HfZnCd in Imma, 1 + 1 superlattice / PET-OMat-S (machine-learned potential) / bulk modulus: 99 GPa
LaThAg4 in P6/mmm, 2 + 2 superlattice / PET-OMat-S (machine-learned potential) / formation energy: -0.2 eV per atom
ZrSnGeSiO8 in Pm, 1 + 1 superlattice / GW (G0W0 from PBEsol) / calculated band gap: 3.7 eV
Zr4S4SeTe3 in Cm / SevenNet-0 (machine-learned potential) / formation energy: -1.2 eV per atom
Ba2TiRuO6 in P4/mmm / PBEsol / magnetic moment: 0.0 μB per atom
Zn4SeSTe2 in P3m1, 1 + 1 superlattice / PBE+D3(BJ) / volume: 25 Å³ per atom
HgZnSeS in R3m, 1 + 1 superlattice / PBE / formation energy: -0.4 eV per atom
CdMg3S4 in Cm / PBEsol / electron effective mass: 0.23 electron masses
SnS2, two-dimensional (2D) nanosheet, two layers, parallel, S over a deeper S / HSE06 / calculated band gap: 2.4 eV
PtSSe, two-dimensional (2D) nanosheet, two layers, turned 180°, Se over Pt / PBE+D3(BJ) / lattice constant a: 3.630 Å / mean distance to the nearest neighbour: 2.446 Å / height between the outermost atoms: 7.794 Å / spacing of the two layers' centres: 5.227 Å
ZrC in P63mc / PBE / formation energy: -0.4 eV per atom; vs measured: ZrC (cubic, Fm-3m): formation enthalpy = -47.7 kcal/mol
MgZnO2 in P-4m2 / PBEsol / lattice constant a: 3.252 Å / lattice constant c: 4.482 Å / density: 4.264 g/cm³ / mean distance to the nearest neighbour: 1.971 Å / mean distance from Zn to its 4 nearest neighbours: 1.982 Å